ZnInPS (R3m) by r2SCAN → BTE-calculated LTC along the a axis at 300 K using r2SCAN 12.29 W/m-K, b-axis lattice thermal conductivity at 300 K from the Boltzmann transport equation with r2SCAN 12.29 W/m-K, lattice thermal conductivity along [001] at 300 K obtained by solving the BTE with r2SCAN force constants 15.05 W/m-K, phonon mean free path at 50% cumulative lattice thermal conductivity at 300 K (BTE, r2SCAN) 163.4 nm, κ$_L$ (avg., isotopically pure, 300 K, r2SCAN-BTE) 13.41 W/m-K, four-phonon contribution to the total scattering rate of heat-carrying phonons at 300 K (BTE, r2SCAN) 15.0 %
tetragonal LaVO$_4$ by r2SCAN → BTE-calculated LTC along the a axis at 300 K using r2SCAN 7.13 W/m-K, b-axis lattice thermal conductivity at 300 K from the Boltzmann transport equation with r2SCAN 7.13 W/m-K, lattice thermal conductivity along [001] at 300 K obtained by solving the BTE with r2SCAN force constants 9.96 W/m-K, phonon mean free path at 50% cumulative lattice thermal conductivity at 300 K (BTE, r2SCAN) 36.6 nm, κ$_L$ (avg., isotopically pure, 300 K, r2SCAN-BTE) 8.08 W/m-K, four-phonon contribution to the total scattering rate of heat-carrying phonons at 300 K (BTE, r2SCAN) 7.8 %
In4BiP3 (Amm2) by r2SCAN+rVV10 (remark: without scattering by electrons; metallic, and in good metals electrons carry most of the heat; the lattice part leaves out scattering by electrons, so may be too high) → BTE-calculated LTC along the a axis at 300 K using r2SCAN 8.35 W/m-K, b-axis lattice thermal conductivity at 300 K from the Boltzmann transport equation with r2SCAN 6.17 W/m-K, lattice thermal conductivity along [001] at 300 K obtained by solving the BTE with r2SCAN force constants 6.04 W/m-K, κ$_L$ (avg., isotopically pure, 300 K, r2SCAN-BTE) 6.86 W/m-K, maximum directional lattice thermal conductivity at 300 K from the Boltzmann transport equation with r2SCAN 8.35 W/m-K
Cu$_2$ZnSnS$_4$ (Pc) by r2SCAN → BTE-calculated LTC along the a axis at 300 K using r2SCAN 9.08 W/m-K, b-axis lattice thermal conductivity at 300 K from the Boltzmann transport equation with r2SCAN 8.32 W/m-K, lattice thermal conductivity along [001] at 300 K obtained by solving the BTE with r2SCAN force constants 8.61 W/m-K, phonon mean free path at 50% cumulative lattice thermal conductivity at 300 K (BTE, r2SCAN) 197.2 nm, κ$_L$ (avg., isotopically pure, 300 K, r2SCAN-BTE) 8.58 W/m-K, four-phonon contribution to the total scattering rate of heat-carrying phonons at 300 K (BTE, r2SCAN) 15.9 % [observed: Cu2ZnSnS4 (I-4): thermal conductivity 4.72 W/(m K) (300 K)]